First-principles data

crystal  symmetry  functional  minimum direct gap minus fundamental gap from HSE06 with spin-orbit coupling [eV]  HSE06 band gap reduction due to spin-orbit coupling [eV]
ThTe2 (thorium ditelluride)  Pnma  HSE06 with spin-orbit coupling  0.00  0.31
Ag2ZnSiS4  P1  HSE06 with spin-orbit coupling  0.04  0.02
KSnSb  P63mc  HSE06 with spin-orbit coupling  0.06  0.14
GeSiH2  P213  HSE06 with spin-orbit coupling  0.05  0.02
stannite Cu2CdSnSe4  I-42m  HSE06 with spin-orbit coupling  0.00  0.07
BaHfSeS2  P212121  HSE06 with spin-orbit coupling  0.04  0.18
Ti3Pt4Sb4  I-42m  HSE06 with spin-orbit coupling  0.23  0.05
LiTl2CuSiTe4  Ima2  HSE06 with spin-orbit coupling  0.37  0.24